Calculations on HfCuAl2 (space group C2/m) with HSE06 yield a mean atomic volume of 16.1 Å³/atom.
With r2SCAN+rVV10, we obtain for AgAuCu2 (space group Pmmm, no. 47) a calculated bandgap of 0.00 eV.